First-principles data

With r2SCAN+rVV10, we obtain for NaAuC2N2 (space group No. 148) (under 10 GPa) (remark: doubtful: the gap is so narrow that the bands may be inverted) a hole eff. mass (directional harmonic avg.) of 0.061 mₑ. Calculations on GeSi5N8 (space group No. 6) (ε = +2% along [010], all other strain components zero) with GFN1-xTB (tight binding) yield a hole eff. mass (directional harmonic avg.) of 1.819 mₑ, an elastic strain energy of 5.050 meV per atom and a uniaxial stress (tension positive) of 6.905 GPa.